Sr<sub>2</sub>Ca<sub>2</sub>Mg<sub>2</sub>AsP<sub>3</sub> (Cm)
functional: DFT (r2SCAN)
mean P–neighbor distance (6 nearest neighbors): 2.883 Å
mean As–neighbor distance (6 nearest neighbors): 2.932 Å

cesium gold chloride (Cs<sub>2</sub>AuCl) (R3m)
functional: PET-MAD-S 1.6 (machine-learned potential)
remark: without LO-TO splitting
ω<sub>max</sub>(Γ): 114 1/cm